Task: estimate the DFT-PBEsol result for Mn₄PtNi (space group Cmmm, #65) (remark: doubtful: a reported test of magnetic order or of stability may not show what is said of it).
Answer: magnetic moment per atom 0.05 Bohr magnetons per atom

Task: estimate the DFT-r2SCAN result for Mg₂Sc₂MoWO₈ (space group C2/m, #12) (at p = 15 GPa) (remark: not the ground state).
Answer: magnetic moment per atom 0.00 Bohr magnetons per atom

Task: estimate the r²SCAN+SOC result for W₃Mn (space group Cmmm, #65).
Answer: magnetic moment per atom 0.59 Bohr magnetons per atom

Q: What does DFT-HSE06 give for MnTaGaC (space group P3̄m1, #164)?
A: The magnetic moment per atom is 0.78 Bohr magnetons per atom.